Within HSE06 hybrid DFT, CsFeAlH6 (P312) is found to have a computed least direct gap of 3.24 eV and a computed band gap with spin-orbit coupling of 2.98 eV.